DFT results

tetragonal Ti9Ge4Si3 (I-42m) | DFT-PBEsol | E_f -0.74 eV per atom
triclinic NiVO3 (P-1) | r2SCAN+U | E_f -1.98 eV per atom
monoclinic Pd5Ga2O8 (C2/m) | DFT-r2SCAN | E_f -1.03 eV per atom
rhombohedral InAl3Bi3As (R3m) | DFT-r2SCAN | E_f -0.11 eV per atom
monoclinic BaLaThCu2AuBi4 (Cc) | DFT-r2SCAN | E_f -0.69 eV per atom
Nb3V5O20 (P1) | r2SCAN+U | E_f -2.56 eV per atom
Mo3O7F2 (Amm2) | DFT-r2SCAN | E_f -2.29 eV per atom
trigonal ScHfN2 (P-3m1), spin-paired calculation | DFT-r2SCAN | E_f -2.07 eV per atom
triclinic Li11Nb12O36 (P1) | DFT-r2SCAN | E_f -2.75 eV per atom
monoclinic ordered Cd0.375Zn0.625Br2 (P21/m) | r2SCAN+rVV10 | E_f -1.01 eV per atom
MgAl5 (P63/mmc) | DFT-r2SCAN | E_f 0.03 eV per atom
orthorhombic BaNiO3 (Pnma) | DFT-HSE06 | E_f -1.75 eV per atom
CdSiO3 (P21/c) | DFT-r2SCAN | E_f -2.37 eV per atom; vs experimental value: formation enthalpy -1189 kJ/mol (monoclinic, 298 K)
MgAl4SiP6 (P21) | DFT-r2SCAN | E_f -0.66 eV per atom
monoclinic GaRuO4 (P21/c) | DFT-r2SCAN | E_f -1.47 eV per atom
orthorhombic Rb4Ba3Bi(CO3)4SeF3 (Pmm2) | rev-vdW-DF2 | E_f -2.19 eV per atom